Computed values

According to rev-vdW-DF2 + harmonic transition-state theory, H penetration into Pt(111) (most weakly bound H of a 10.6 atoms/nm² adlayer (5 per cell), others left on the surface, from its most stable surface site to the most stable site up to 2.15 Å deep, no tunneling) (remark: not checked against measurements) has a log₁₀(k/s⁻¹) at 200 °C of 4.1, a log₁₀(k/s⁻¹) at 300 °C of 5.7 and a log₁₀(k/s⁻¹) at 400 °C of 6.8.
According to RPBE + harmonic transition-state theory on rescaled rev-vdW-DF2 geometries and vibrations, diffusion of subsurface O toward the Si-terminated TaSi2(10-12) surface (least tightly bound of 10 adsorbed O per cell (9.8 per nm²), returning to its most stable surface site from its most stable site up to 2.15 Å below, with the others kept on the surface) (remark: not checked against measurements; a whole plane shifted sideways, so it may depend on the slab's size) has a log₁₀(k/s⁻¹) at 200 °C of -11.6, a log₁₀(k/s⁻¹) at 300 °C of -7.3 and a log₁₀(k/s⁻¹) at 400 °C of -4.3.
At the transition-state theory on r²SCAN+rVV10 level, the reaction Hf-O + H2S → Hf-SH + H-O of one molecule with one Hf-O bond in vitreous HfSiO4 (at a typical 2.02 Å bond making Hf–O–Hf angles of 113° and 147°, target Hf bonded to 6 O, leaving O to 3 Hf) (remark: not checked against measurements; a learned potential made the glass; other bonds change too; the search is unsure in glasses with a metal; includes the molecule's move from another atom, where it may react more easily; the attacked bond doesn't fully break; no tunnelling or back reaction) shows a base-10 logarithm of the unimolecular rate constant in s⁻¹ for reaction of the pre-reactive complex at 400 °C of 6.6 and a base-10 logarithm of the unimolecular rate constant in s⁻¹ for reaction of the pre-reactive complex at 900 °C of 9.3.
According to RPBE + harmonic transition-state theory on rescaled rev-vdW-DF2 geometries and vibrations, hydrogen in-diffusion at the stepped Ru(10-15) surface (weakest-bound adatom at 9.9 H/nm² coverage (10 per cell), other adatoms staying on the surface, most stable site within 2.15 Å of the surface → most stable site at 2.15–4.3 Å depth, tunneling neglected) (remark: not checked against measurements) has a log₁₀(k/s⁻¹) at 200 °C of 5.6, a log₁₀(k/s⁻¹) at 300 °C of 6.9 and a log₁₀(k/s⁻¹) at 400 °C of 7.8.
According to transition-state theory on r²SCAN+rVV10, the reaction Si-O + H2 → Si-H + H-O of one molecule with one Si-O bond in vitreous Al2SiO5 (one representative site, d(Si–O) = 1.61 Å, ∠Si–O–Si = 144°, attacked Si bound to 4 O, leaving O to 2 Si) (remark: not checked against measurements; a learned potential made the glass; other bonds change too; may be several orders of magnitude too high; the search is unsure in glasses with a metal; no tunnelling or back reaction) has a base-10 logarithm of the unimolecular rate constant in s⁻¹ for reaction of the pre-reactive complex at 25 °C of -35.7 and a common logarithm of the rate per bond in s⁻¹ at sorption equilibrium with 1 bar of gas at 25 °C of -39.5.
According to RPBE + harmonic transition-state theory on rescaled rev-vdW-DF2 geometries and vibrations, N out-diffusion at the Mo(111) surface (weakest-bound N_ads of 5 per cell (9.7 atoms nm⁻²), starting 2.15–4.3 Å below the surface and ending in the first 2.15 Å below it, both at minimum-energy sites, coadsorbates staying on the surface) (remark: not checked against measurements; the layer reconstructs the surface, and other reconstructions may be lower; a whole plane shifted sideways, so it may depend on the slab's size; the saddle leads to a state with another adatom moved) has a log₁₀(k/s⁻¹) at 200 °C of 4.5, a log₁₀(k/s⁻¹) at 300 °C of 6.0 and a log₁₀(k/s⁻¹) at 400 °C of 7.0.
According to transition-state theory on r²SCAN+rVV10, the reaction Si-H + CH3OH → Si-OCH3 + H2 of one molecule with one Si-H bond in hydrogenated amorphous silicon, with 10% H (modelled as H12Si108) (at one 1.5 Å bond picked for a low transition state, with the attacked Si bonded to H at 1.50, Si at 2.32, Si at 2.36 and Si at 2.37 Å, and the leaving H to 1 Si) (remark: not checked against measurements; a learned potential made the glass; other bonds change too; may be several orders of magnitude too high; includes the molecule's move from another atom, where it may react more easily; no tunnelling or back reaction) has a base-10 logarithm of the unimolecular rate constant in s⁻¹ for reaction of the pre-reactive complex at 25 °C of -10.8.
According to BEEF-vdW + harmonic transition-state theory on rescaled rev-vdW-DF2 geometries and vibrations, H out-diffusion at the Si/Ti-terminated Ti5Si3(0001) surface (H at 2.1 at./nm², from its strongest binding site 2.15 to 4.3 Å under the surface to its strongest up to 2.15 Å under it, uncorrected for tunneling) (remark: not checked against measurements) has a log₁₀(k/s⁻¹) at 200 °C of 7.9, a log₁₀(k/s⁻¹) at 300 °C of 8.8 and a log₁₀(k/s⁻¹) at 400 °C of 9.4.
According to transition-state theory on r²SCAN+rVV10, the reaction B-O + HCl → B-Cl + H-O of one molecule with one B-O bond in boron-doped amorphous silica (4 B per 15 Si, Si30B8O72 supercell) (for one 1.37 Å B–O bond selected for low product energy, attacked B coordinated by 3 O, leaving O by 2 B, B–O–B angle 130°) (remark: not checked against measurements; the glass is a bond-switching model; may be several orders of magnitude too high; no tunnelling or back reaction) has a base-10 logarithm of the unimolecular rate constant in s⁻¹ for reaction of the pre-reactive complex at 25 °C of -4.5 and a common logarithm of the rate per bond in s⁻¹ at sorption equilibrium with 1 bar of gas at 25 °C of -4.5.
At the BEEF-vdW + harmonic transition-state theory on rescaled rev-vdW-DF2 geometries and vibrations level, F out-diffusion at the Nb(110) surface (areal density 1.6 F atoms/nm², from the strongest binding site no more than 2.15 Å below the surface to the strongest one on it) (remark: not checked against measurements) shows a log₁₀(k/s⁻¹) at 200 °C of 10.1, a log₁₀(k/s⁻¹) at 300 °C of 10.5 and a log₁₀(k/s⁻¹) at 400 °C of 10.8.
At the transition-state theory on r²SCAN+rVV10 level, the reaction Sn-O + CH3OH → Sn-OCH3 + H-O of one molecule with one Sn-O bond in vitreous SnO2 (single 1.93 Å bond picked for low TS energy, attacked Sn 5-fold coordinated by O, leaving O 2-fold coordinated by Sn, bond angle at that O 141°) (remark: not checked against measurements; a learned potential made the glass; other bonds change too; may be several orders of magnitude too high; the search is unsure in glasses with a metal; the attacked bond doesn't fully break; no tunnelling or back reaction) shows a base-10 logarithm of the unimolecular rate constant in s⁻¹ for reaction of the pre-reactive complex at 25 °C of 4.8 and a common logarithm of the rate per bond in s⁻¹ at sorption equilibrium with 1 bar of gas at 25 °C of -20.7.
According to RPBE + harmonic transition-state theory on rescaled rev-vdW-DF2 geometries and vibrations, inward diffusion of O at the W(110) surface (the most weakly bound atom of an adsorbed layer of 5.3 O atoms/nm² (3 per cell), with the others left on the surface, from its most stable site on the surface to that up to 2.15 Å deep) (remark: not checked against measurements; the saddle leads to a state with another adatom moved) has a log₁₀(k/s⁻¹) at 200 °C of -32.7, a log₁₀(k/s⁻¹) at 300 °C of -24.8 and a log₁₀(k/s⁻¹) at 400 °C of -19.2.
According to transition-state theory on r²SCAN+rVV10, the reaction Si-Si + HBr → Si-Br + H-Si of one molecule with one Si-Si bond in a-SiC:H (42 at.% H, Si40C44H60) (at one 2.39 Å bond picked for a low transition state, for a low product and as typical, with the attacked Si bonded to 2 C and 2 Si, and the leaving Si to 1 H, 2 C and 1 Si at angles of 98°, 116° and 116° to the bond) (remark: not checked against measurements; the glass is a bond-switching model; may be several orders of magnitude too high; no tunnelling or back reaction) has a base-10 logarithm of the unimolecular rate constant in s⁻¹ for reaction of the pre-reactive complex at 25 °C of -0.4 and a common logarithm of the rate per bond in s⁻¹ at sorption equilibrium with 1 bar of gas at 25 °C of -15.6.
At the BEEF-vdW + harmonic transition-state theory on rescaled rev-vdW-DF2 geometries and vibrations level, C diffusion toward the bulk at the (111) face of Ni in its ferromagnetic state (2.1 × 10¹⁴ C atoms/cm², from the preferred adsorption site to the preferred site up to 2.15 Å below the surface) (remark: the same calculation in rev-vdW-DF2 missed its lab check) shows a log₁₀(k/s⁻¹) at 200 °C of 5.3, a log₁₀(k/s⁻¹) at 300 °C of 6.7 and a log₁₀(k/s⁻¹) at 400 °C of 7.6.
According to BEEF-vdW + harmonic transition-state theory on rescaled rev-vdW-DF2 geometries and vibrations, inward diffusion of F at the Si-terminated hexagonal MoSi2(10-11) surface (the most weakly bound atom of an adsorbed layer of 9.8 F atoms/nm² (7 per cell), with the others left on the surface, from its most stable site up to 2.15 Å deep to that 2.15 to 4.3 Å deep) (remark: not checked against measurements; a whole plane shifted sideways, so it may depend on the slab's size) has a log₁₀(k/s⁻¹) at 200 °C of 0.9, a log₁₀(k/s⁻¹) at 300 °C of 3.0 and a log₁₀(k/s⁻¹) at 400 °C of 4.5.
At the transition-state theory on r²SCAN+rVV10 level, the reaction Ge-O + CH3OH → Ge-OCH3 + H-O of one molecule with one Ge-O bond in vitreous GeO2 (one representative site, d(Ge–O) = 1.76 Å, ∠Ge–O–Ge = 116°, attacked Ge bound to 4 O, leaving O to 2 Ge) (remark: not checked against measurements; a learned potential made the glass; may be several orders of magnitude too high; the highest of 2 saddles; a higher saddle may lie on the way; no tunnelling or back reaction) shows a base-10 logarithm of the unimolecular rate constant in s⁻¹ for reaction of the pre-reactive complex at 25 °C of 0.0 and a common logarithm of the rate per bond in s⁻¹ at sorption equilibrium with 1 bar of gas at 25 °C of -9.7.